Computed values

Ca₂RhGeSn (C2/m); DFT (PBEsol); bulk modulus B_0 62 GPa
dicopper tin trisulfide (Cu₂SnS₃) (Cmc2₁); PET-MAD-S 1.6 (machine-learned potential); bulk modulus B_0 72 GPa
Pd-Ag compound Pd₇Ag₂ (P-31m); DFT (PBEsol); bulk modulus B_0 183 GPa
Ta-Nb-Ru compound Ta₂NbRu₃ (P4/mmm); PET-MAD-S 1.6 (machine-learned potential); bulk modulus B_0 195 GPa
WMo₂Se₄Te₂ (Cm); PET-OMat-S+D3(BJ) (machine-learned potential); bulk modulus B_0 55 GPa
HfZrCN (P3m1); PET-OMat-S (machine-learned potential); bulk modulus B_0 229 GPa
cesium gallium selenide CsGaSe₂ (C2/c); PET-MAD-S 1.6 (machine-learned potential); bulk modulus B_0 14 GPa
MgCd₄SeTe₄ (Cm); PET-MAD-S 1.6 (machine-learned potential); bulk modulus B_0 39 GPa
TlSO₂F (P2₁/m); SevenNet-0 (machine-learned potential); bulk modulus B_0 18 GPa
Ti-Ta-W-Mo compound Ti₂TaW₂Mo₄ (C2/m); DFT (PBEsol); bulk modulus B_0 234 GPa
palladium platinum germanide Pd₂PtGe₂ (Cmc2₁); DFT (PBEsol); bulk modulus B_0 163 GPa
ZnCdGe₂O₆ (R3); SevenNet-l3i5+D3(BJ) (machine-learned potential); bulk modulus B_0 184 GPa
yttrium zinc germanide YZn₂Ge₂ (Cmcm); DFT (PBEsol); bulk modulus B_0 85 GPa
Ta-W-Mo compound Ta₃W₂Mo (P2/m); MACE-MPA-0 (machine-learned potential); bulk modulus B_0 285 GPa
cadmium gallium bismuth telluride CdGaBiTe (Cm); DFT (PBEsol); bulk modulus B_0 41 GPa
Mg-Rh-In compound Mg₂Rh₃In (P4/mmm); DFT (PBEsol); bulk modulus B_0 142 GPa
zirconium vanadium silicide Zr₂VSi₂ (P4/mbm); MACE-MPA-0 (machine-learned potential); bulk modulus B_0 143 GPa
BeCu₃Se₂Te₂ (C2); PET-MAD-S 1.6 (machine-learned potential); bulk modulus B_0 65 GPa
La₂BiSn₃O₆Br₃ (Cm); MACE-MPA-0 (machine-learned potential); bulk modulus B_0 47 GPa
Li₂SiSe₃ (Cmc2₁); DFT (PBEsol); bulk modulus B_0 32 GPa
LiAg₂PSe₄ (I-42m); PET-OMAD-S (machine-learned potential); bulk modulus B_0 42 GPa
hafnium titanium carbide Hf₃Ti₂C₅ (Immm); DFT (PBEsol); bulk modulus B_0 256 GPa
mercury zinc telluride Hg₃Zn₂Te₅ (R3m); Stillinger-Weber (force field); bulk modulus B_0 47 GPa
Co5Pt2 (C2/m); DFT (PBEsol); bulk modulus B_0 248 GPa
Pt2In3Ga (Pn-3m); PET-OMat-S (machine-learned potential); bulk modulus B_0 88 GPa
TaNb2 (I4/mmm); DFT (PBEsol); bulk modulus B_0 191 GPa
barium palladium aluminum antimonide Ba₂Pd₆AlSb (R-3m); SevenNet-0 (machine-learned potential); bulk modulus B_0 77 GPa
Co-Cu-Ni compound CoCu₃Ni (Cm); PET-OMat-S (machine-learned potential); bulk modulus B_0 165 GPa
Mg2Sc6N (Fm-3m); DFT (PBEsol); bulk modulus B_0 65 GPa
magnesium cadmium zinc telluride MgCdZnTe₃ (C2); PET-OMat-S (machine-learned potential); bulk modulus B_0 37 GPa
scandium sulfide Sc₃S₄ (Cmmm); BEEF-vdW; bulk modulus B_0 68 GPa
AgHg₂GaS₂Se₂ (Cm); SevenNet-0 (machine-learned potential); bulk modulus B_0 21 GPa